Relaxed structures from a DFT study of O on Sb's site at the Al core of the 30° Shockley partial in AlSb (F-43m)

They can include metastable forms and reference structures, such as a clean host or a free molecule. Learned potentials proposed many of the starting structures, and made any amorphous part.

The defect in the dipole's cell (Al288OSb287, charge +1), relaxed in r2SCAN:
576
Lattice="23.3494 -21.4254 1.0394 22.1577 21.4254 -0.9375 0 0 17.4789" pbc="T T T"
Sb 13.605 10.262 -0.386
Al 16.151 11.135 -0.257
Al 31.3 11.124 -0.328
Sb 18.732 6.683 -0.208
Sb 26.321 6.66 -0.18
Al 28.839 7.532 -0.239
Al 21.262 7.561 -0.176
Sb 21.23 10.235 -0.192
Sb 28.798 10.207 -0.244
Al 23.756 11.118 -0.189
Sb 16.173 13.819 -0.23
Sb 23.753 13.794 -0.152
Al 18.714 14.699 -0.157
Al 26.273 14.68 -0.185
Sb 23.892 3.101 -0.086
Al 18.806 4.01 -0.135
Al 26.407 3.989 -0.118
Sb 18.772 17.377 -0.066
Sb 26.295 17.357 -0.102
Al 21.313 18.278 -0.043
Sb 14.123 -0.49 0.141
Sb 21.535 -0.45 0.073
Al 24.059 0.431 0.063
Al 16.581 0.456 0.055
Al 21.664 -3.121 0.194
Al 14.146 -3.172 0.301
Al 29.338 -3.054 0.295
Sb 31.907 -7.531 0.442
Al 11.687 -6.872 0.498
Sb 11.714 -4.241 0.507
Sb 9.14 -7.644 0.641
Al 34.386 -6.481 0.597
Sb 34.365 -3.7 0.566
Al 6.64 -3.155 0.769
Al 36.99 -3.047 0.889
Sb 6.686 -0.461 0.928
Al 4.233 0.48 1.038
Sb 44.836 -0.464 1.165
Al 42.324 0.442 1.227
Sb 36.793 -0.391 1.278
Sb 4.6 3.138 1.317
Al 7.171 4.01 1.394
Sb 7.234 6.692 1.499
Al 33.93 0.255 1.632
Al 37.458 3.974 1.586
Sb 37.569 6.66 1.635
Al 9.786 7.55 1.708
Sb 34.976 2.939 1.838
Sb 12.439 3.073 1.829
Al 32.599 7.593 1.806
Sb 32.575 10.256 1.834
Al 12.334 11.191 1.768
Sb 30.118 6.63 1.934
Sb 14.908 6.686 1.874
Sb 17.427 10.247 1.938
Al 27.535 11.1 1.946
Sb 10.432 -0.671 1.995
Al 30.201 3.943 1.955
Al 14.968 4.006 1.956
Sb 22.531 6.668 2.016
Al 25.052 7.55 2.002
Al 17.447 7.568 1.962
Sb 25.015 10.223 1.991
Al 19.962 11.127 1.991
Sb 19.973 13.805 2.027
Sb 27.523 13.774 1.981
Al 22.503 14.694 2.043
Sb 20.086 3.112 2.071
Sb 27.686 3.087 2.066
Al 22.609 3.995 2.08
Sb 22.552 17.371 2.132
Al 25.077 18.275 2.109
Sb 25.399 -0.456 2.236
Al 20.261 0.444 2.249
Al 27.941 0.419 2.186
Sb 17.749 -0.45 2.297
Al 12.819 0.445 2.256
Sb 20.382 -18.304 2.388
Al 22.908 -17.388 2.353
Sb 22.99 -14.71 2.439
Sb 22.95 -4.014 2.384
Al 17.886 -3.123 2.408
Al 25.476 -3.127 2.393
Al 17.93 -13.849 2.496
Al 25.522 -13.808 2.452
Sb 17.961 -11.169 2.528
Sb 25.567 -11.123 2.487
Al 20.481 -10.264 2.483
Al 28.103 -10.216 2.539
Sb 20.474 -7.586 2.468
Sb 28.13 -7.519 2.517
Al 15.425 -6.709 2.549
Al 22.998 -6.69 2.455
Sb 15.384 -4.034 2.5
Sb 30.687 -3.865 2.529
Al 30.673 -6.589 2.606
Al 10.399 -3.287 2.617
Sb 33.162 -11.173 2.701
Al 12.937 -10.295 2.67
Sb 12.924 -7.632 2.708
Sb 35.698 -7.524 2.751
Al 7.874 -6.763 2.837
Al 33.139 -2.646 2.787
Sb 7.884 -4.098 2.901
Al 38.251 -6.685 2.979
O 33.073 -0.78 3.005
Al 8.152 0.454 2.998
Sb 38.294 -4 3.057
Al 40.85 -3.132 3.155
Sb 3.055 -0.465 3.229
Sb 40.94 -0.443 3.346
Al 0.558 0.454 3.284
Al 38.408 0.488 3.341
Sb 8.496 3.08 3.563
Sb 38.757 3.133 3.729
Al 36.363 7.58 3.841
Al 11.076 3.909 3.946
Al 33.832 4.076 3.936
Sb 11.071 6.616 3.922
Sb 33.843 6.729 3.986
Al 13.605 7.558 4.034
Sb 13.605 10.259 3.976
Al 31.309 11.131 4.028
Sb 31.489 2.852 4.068
Al 28.846 7.537 4.108
Sb 28.804 10.214 4.117
Al 16.146 11.141 4.109
Sb 16.164 13.829 4.134
Al 31.907 0.095 4.178
Sb 16.259 3.113 4.182
Al 18.796 3.999 4.236
Al 26.401 3.986 4.23
Sb 18.725 6.674 4.161
Sb 26.328 6.659 4.18
Al 21.256 7.557 4.193
Sb 21.229 10.234 4.176
Al 23.756 11.12 4.179
Sb 23.764 13.798 4.215
Al 18.705 14.705 4.209
Al 26.287 14.688 4.182
Sb 23.89 3.101 4.27
Sb 18.756 17.387 4.297
Sb 26.337 17.37 4.263
Al 21.295 18.282 4.324
Sb 21.571 -0.456 4.418
Sb 29.256 -0.493 4.38
Al 16.418 0.449 4.448
Al 24.084 0.432 4.391
Sb 24.152 -18.294 4.529
Al 26.692 -17.387 4.547
Al 19.125 -17.397 4.578
Sb 26.775 -14.71 4.639
Al 21.721 -13.824 4.628
Sb 24.269 -7.58 4.648
Sb 19.16 -4.022 4.588
Sb 26.742 -4.028 4.607
Al 21.673 -3.127 4.557
Sb 13.885 -0.471 4.564
Sb 19.197 -14.722 4.664
Al 29.315 -13.823 4.711
Sb 21.748 -11.147 4.664
Sb 29.358 -11.136 4.736
Al 16.715 -10.269 4.723
Al 24.276 -10.256 4.665
Sb 16.7 -7.597 4.716
Al 19.213 -6.696 4.653
Al 26.8 -6.699 4.683
Al 14.102 -3.142 4.673
Al 29.267 -3.15 4.66
Sb 14.209 -11.186 4.818
Sb 31.918 -7.547 4.813
Sb 34.481 -3.889 4.85
Al 31.897 -10.249 4.859
Al 11.627 -6.7 4.874
Al 34.444 -6.612 4.911
Sb 11.592 -4.002 4.89
Sb 9.131 -7.626 5.006
Al 6.705 -3.162 5.133
Sb 6.96 -0.477 5.238
Al 37.052 -3.132 5.276
Al 4.427 0.45 5.367
Sb 44.745 -0.456 5.523
Sb 37.357 -0.463 5.626
Al 42.231 0.456 5.571
Sb 4.628 3.123 5.674
Al 7.188 3.999 5.743
Sb 7.242 6.683 5.854
Al 37.624 4.101 5.962
Sb 37.622 6.755 6.023
Al 9.79 7.546 6.07
Al 12.34 11.174 6.141
Al 35.125 0.726 6.215
Sb 12.399 3.046 6.223
Sb 35.092 3.325 6.177
Al 30.189 3.877 6.249
Sb 14.896 6.666 6.247
Al 32.579 7.594 6.178
Sb 32.567 10.257 6.195
Al 14.947 3.981 6.335
Sb 30.117 6.581 6.252
Al 17.438 7.557 6.331
Sb 17.422 10.239 6.302
Al 27.534 11.095 6.309
Sb 20.09 3.111 6.435
Sb 27.663 3.078 6.413
Al 22.612 3.994 6.443
Sb 22.532 6.667 6.381
Al 25.054 7.546 6.362
Sb 25.014 10.219 6.358
Al 19.958 11.124 6.356
Sb 19.973 13.804 6.387
Sb 27.516 13.768 6.354
Al 22.504 14.695 6.405
Al 27.877 0.416 6.532
Sb 22.556 17.374 6.486
Al 25.082 18.282 6.461
Sb 17.775 -0.456 6.597
Sb 25.352 -0.468 6.586
Sb 32.878 -0.516 6.641
Al 20.28 0.442 6.576
Al 22.889 -17.395 6.719
Sb 20.356 -18.3 6.75
Sb 22.973 -14.719 6.805
Al 25.504 -13.822 6.822
Sb 20.475 -7.574 6.843
Al 22.997 -6.691 6.827
Sb 15.385 -4.043 6.839
Sb 22.936 -4.017 6.759
Al 17.886 -3.129 6.76
Al 25.458 -3.136 6.769
Al 12.67 0.427 6.809
Al 17.979 -13.8 6.87
Sb 17.978 -11.132 6.904
Sb 25.542 -11.145 6.855
Al 28.077 -10.262 6.913
Al 20.497 -10.247 6.856
Sb 28.08 -7.583 6.886
Al 15.428 -6.718 6.901
Sb 30.593 -4.015 6.886
Al 12.934 -10.306 7
Sb 12.926 -7.643 6.999
Al 30.615 -6.696 6.981
Al 33.154 -3.167 7.022
Sb 33.163 -11.18 7.067
Sb 35.708 -7.549 7.134
Al 7.868 -6.774 7.215
Al 10.373 -3.283 7.193
Sb 7.862 -4.112 7.309
Al 38.257 -6.701 7.363
Sb 38.31 -4.015 7.475
Al 40.869 -3.14 7.544
Sb 3.086 -0.455 7.513
Al 0.579 0.456 7.586
Al 7.994 0.48 7.554
Sb 10.367 -0.664 7.809
Sb 41.031 -0.46 7.786
Al 38.543 0.491 7.918
Sb 8.455 3.11 7.955
Sb 38.785 3.155 8.135
Al 36.362 7.63 8.23
Al 11.051 3.924 8.329
Sb 11.06 6.624 8.296
Al 33.824 4.123 8.402
Sb 33.841 6.774 8.361
Al 13.601 7.554 8.407
Sb 13.606 10.25 8.353
Al 31.298 11.12 8.394
Sb 31.378 3.126 8.513
Sb 18.731 6.682 8.53
Sb 26.322 6.651 8.543
Al 28.846 7.504 8.451
Sb 21.226 10.236 8.546
Sb 28.802 10.186 8.469
Al 16.151 11.126 8.48
Al 23.753 11.118 8.546
Sb 16.179 13.809 8.506
Al 26.27 14.683 8.549
Sb 16.28 3.116 8.552
Sb 23.886 3.096 8.637
Al 18.807 4.009 8.602
Al 26.4 3.98 8.604
Al 21.262 7.56 8.561
Sb 23.749 13.795 8.586
Al 18.719 14.693 8.58
Sb 26.29 17.36 8.635
Al 31.506 0.476 8.714
Sb 18.785 17.371 8.671
Al 21.323 18.278 8.695
Sb 21.526 -0.453 8.792
Sb 29.045 -0.479 8.779
Al 24.047 0.427 8.758
Al 16.585 0.457 8.794
Sb 24.154 -18.296 8.886
Al 26.697 -17.397 8.902
Al 21.657 -3.124 8.929
Sb 14.126 -0.49 8.88
Al 19.148 -17.388 8.966
Sb 19.209 -14.713 9.042
Sb 26.773 -14.721 9
Al 21.73 -13.822 9.004
Sb 21.752 -11.146 9.036
Al 24.276 -10.259 9.039
Sb 24.264 -7.584 9.02
Al 19.202 -6.686 9.026
Sb 19.142 -4.012 8.961
Sb 26.74 -4.029 8.974
Al 14.147 -3.173 9.039
Al 29.268 -3.143 9.029
Al 29.317 -13.846 9.076
Sb 29.353 -11.161 9.106
Al 16.712 -10.25 9.098
Sb 16.686 -7.578 9.091
Al 26.791 -6.703 9.055
Sb 14.193 -11.13 9.194
Al 31.893 -10.275 9.234
Sb 31.908 -7.581 9.189
Al 11.688 -6.875 9.234
Sb 11.715 -4.243 9.244
Al 34.446 -6.663 9.309
Sb 34.485 -3.966 9.258
Sb 9.139 -7.647 9.371
Al 6.637 -3.157 9.507
Al 37.038 -3.075 9.659
Sb 6.677 -0.462 9.665
Al 4.22 0.478 9.774
Sb 44.873 -0.465 9.888
Al 42.377 0.452 9.95
Sb 37.179 -0.402 10.051
Sb 4.592 3.134 10.057
Al 7.165 4.003 10.135
Sb 7.228 6.683 10.241
Al 37.576 4.096 10.354
Sb 37.622 6.752 10.391
Al 9.782 7.539 10.45
Al 12.34 11.155 10.524
Sb 12.439 3.073 10.57
Sb 35.069 3.283 10.55
Sb 14.905 6.691 10.622
Al 32.577 7.638 10.558
Sb 32.568 10.292 10.571
Sb 10.43 -0.672 10.735
Al 14.968 4.009 10.7
Al 30.142 4.016 10.72
Sb 30.091 6.684 10.66
Al 25.058 7.545 10.734
Al 17.447 7.566 10.703
Sb 17.425 10.245 10.68
Sb 25.017 10.219 10.723
Al 19.961 11.126 10.732
Al 27.538 11.095 10.664
Sb 27.523 13.77 10.71
Sb 20.089 3.111 10.809
Sb 27.648 3.103 10.805
Al 22.613 3.99 10.817
Sb 22.535 6.664 10.751
Sb 19.97 13.805 10.771
Al 22.501 14.693 10.784
Sb 32.756 -0.468 10.858
Sb 22.549 17.371 10.878
Al 25.075 18.274 10.852
Sb 25.29 -0.467 10.974
Sb 17.762 -0.446 11.037
Al 12.819 0.445 10.996
Al 20.28 0.444 10.99
Al 27.782 0.435 10.952
Sb 20.39 -18.298 11.127
Al 22.912 -17.394 11.092
Sb 22.934 -4.019 11.125
Al 17.891 -3.12 11.15
Al 25.454 -3.136 11.138
Sb 22.986 -14.719 11.178
Al 17.976 -13.799 11.243
Al 25.514 -13.829 11.192
Sb 25.542 -11.152 11.227
Al 20.496 -10.248 11.225
Sb 20.473 -7.575 11.208
Al 22.993 -6.691 11.196
Sb 15.387 -4.028 11.24
Sb 17.979 -11.131 11.271
Al 28.075 -10.269 11.279
Sb 28.07 -7.59 11.255
Al 15.428 -6.703 11.29
Al 30.602 -6.702 11.345
Sb 30.562 -4.023 11.253
Al 33.081 -3.091 11.333
Al 35.058 0.74 11.319
Sb 33.16 -11.19 11.447
Al 12.939 -10.284 11.414
Sb 12.927 -7.622 11.448
Al 10.399 -3.288 11.355
Sb 35.717 -7.577 11.522
Al 7.876 -6.768 11.572
Sb 7.884 -4.101 11.639
Al 38.263 -6.712 11.723
Al 8.146 0.452 11.738
Sb 38.325 -4.033 11.813
Al 40.883 -3.149 11.906
Sb 3.051 -0.466 11.973
Al 0.553 0.453 12.037
Sb 41.135 -0.478 12.114
Al 38.648 0.41 12.196
Sb 8.494 3.079 12.304
Sb 38.792 3.103 12.482
Al 36.37 7.615 12.6
Al 11.074 3.909 12.688
Sb 11.069 6.616 12.667
Sb 33.833 6.821 12.734
Sb 13.597 10.268 12.75
Al 33.869 4.184 12.759
Al 13.601 7.564 12.788
Al 28.827 7.581 12.849
Al 31.311 11.141 12.779
Sb 16.263 3.115 12.923
Sb 31.425 3.118 12.872
Sb 18.729 6.674 12.902
Sb 26.322 6.668 12.924
Al 21.263 7.554 12.932
Sb 21.233 10.232 12.916
Sb 28.797 10.247 12.852
Al 16.146 11.134 12.856
Al 23.761 11.117 12.916
Sb 16.162 13.818 12.889
Al 26.291 14.681 12.918
Al 31.502 0.43 13.025
Sb 23.883 3.104 13.019
Al 18.802 3.998 12.978
Al 26.389 3.995 12.989
Sb 23.765 13.796 12.954
Al 18.704 14.697 12.961
Sb 26.337 17.364 13.003
Sb 18.756 17.374 13.061
Al 21.294 18.277 13.077
Sb 21.573 -0.451 13.18
Sb 29.024 -0.464 13.16
Al 24.084 0.437 13.178
Al 16.427 0.45 13.188
Sb 24.146 -18.296 13.277
Al 19.136 -17.399 13.331
Al 26.687 -17.393 13.292
Sb 19.166 -4.015 13.332
Sb 26.735 -4.025 13.346
Al 21.679 -3.123 13.307
Sb 13.892 -0.468 13.304
Sb 19.212 -14.72 13.409
Sb 26.771 -14.716 13.383
Al 21.73 -13.823 13.372
Sb 21.751 -11.146 13.407
Al 24.275 -10.257 13.408
Sb 24.261 -7.581 13.39
Al 19.22 -6.688 13.398
Al 26.788 -6.699 13.424
Al 14.105 -3.139 13.414
Al 29.256 -3.124 13.398
Al 29.311 -13.83 13.455
Sb 29.352 -11.146 13.479
Al 16.726 -10.251 13.469
Sb 16.706 -7.582 13.46
Sb 14.22 -11.157 13.565
Al 31.892 -10.258 13.604
Sb 31.911 -7.563 13.552
Al 11.629 -6.694 13.615
Sb 11.594 -3.996 13.629
Sb 34.473 -3.919 13.572
Sb 9.133 -7.618 13.749
Al 34.441 -6.619 13.661
Al 6.705 -3.166 13.872
Al 35.124 0.725 13.928
Al 37.054 -3.117 13.992
Sb 6.956 -0.479 13.98
Al 4.422 0.449 14.114
Sb 44.772 -0.463 14.302
Sb 37.42 -0.492 14.388
Al 42.264 0.444 14.383
Sb 4.628 3.123 14.419
Al 7.188 4.001 14.486
Sb 7.243 6.687 14.599
Al 37.59 4.075 14.69
Sb 37.632 6.737 14.759
Al 9.79 7.554 14.814
Sb 35.107 3.226 14.886
Al 12.322 11.222 14.908
Sb 12.4 3.047 14.962
Al 30.142 4.042 15.019
Sb 14.898 6.666 14.992
Sb 30.09 6.706 15.022
Al 32.589 7.62 14.95
Sb 17.425 10.238 15.047
Sb 32.574 10.279 14.954
Sb 32.968 -0.381 15.108
Al 14.948 3.98 15.076
Sb 22.535 6.668 15.126
Al 25.056 7.549 15.112
Al 17.441 7.557 15.072
Sb 25.015 10.222 15.101
Al 19.962 11.121 15.099
Al 27.534 11.099 15.06
Sb 19.976 13.8 15.135
Sb 27.518 13.77 15.098
Al 22.506 14.691 15.148
Sb 20.093 3.113 15.182
Sb 27.663 3.108 15.175
Al 22.616 3.995 15.196
Sb 22.558 17.369 15.235
Al 25.084 18.277 15.205
Sb 17.779 -0.454 15.343
Al 20.284 0.445 15.334
Sb 25.374 -0.446 15.392
Al 27.903 0.446 15.395
Sb 20.357 -18.305 15.51
Al 22.888 -17.395 15.472
Sb 22.955 -4.006 15.507
Al 17.89 -3.126 15.504
Al 25.48 -3.118 15.522
Al 12.671 0.427 15.547
Sb 22.976 -14.718 15.553
Al 17.978 -13.802 15.608
Al 25.506 -13.817 15.566
Sb 17.985 -11.131 15.646
Sb 25.545 -11.138 15.598
Al 20.501 -10.243 15.599
Sb 20.483 -7.569 15.588
Sb 28.085 -7.566 15.623
Al 15.432 -6.71 15.645
Al 23.006 -6.681 15.574
Sb 15.388 -4.036 15.581
Sb 30.596 -3.976 15.61
Al 12.939 -10.29 15.747
Al 28.079 -10.248 15.652
Sb 12.929 -7.629 15.742
Al 30.615 -6.658 15.703
Al 33.112 -3 15.661
Sb 33.161 -11.169 15.815
Sb 35.672 -7.482 15.926
Al 10.374 -3.282 15.933
Al 7.87 -6.774 15.96
Sb 7.864 -4.112 16.049
Al 38.243 -6.695 16.109
Sb 38.28 -4.021 16.208
Al 40.84 -3.136 16.293
Sb 3.092 -0.459 16.268
Al 7.996 0.481 16.293
Al 0.587 0.453 16.357
Sb 10.369 -0.664 16.548
Sb 40.959 -0.458 16.566
Al 38.413 0.434 16.692
Sb 8.458 3.11 16.694
Sb 38.745 3.104 16.871
Sb 11.062 6.628 17.036
Al 36.369 7.626 16.956
Al 11.053 3.926 17.068
Al 33.893 4.055 17.141
Sb 33.876 6.723 17.098
Al 13.601 7.562 17.146
Sb 31.404 3.186 17.184
Sb 16.28 3.113 17.29
Al 31.958 0.589 17.369
Sb 29.372 -0.385 17.545
Sb 24.16 -18.295 17.635
Al 26.701 -17.389 17.647
Al 19.11 -17.409 17.715
Sb 26.78 -14.71 17.742
Al 21.721 -13.823 17.747
Sb 19.148 -4.011 17.703
Sb 26.803 -3.98 17.72
Sb 19.198 -14.73 17.782
Al 29.323 -13.828 17.818
Sb 21.758 -11.144 17.779
Sb 29.361 -11.137 17.846
Al 16.714 -10.252 17.837
Al 24.285 -10.242 17.782
Sb 16.69 -7.58 17.832
Sb 24.291 -7.562 17.762
Al 19.205 -6.685 17.768
Al 26.823 -6.66 17.796
Sb 14.199 -11.134 17.932
Al 31.897 -10.238 17.975
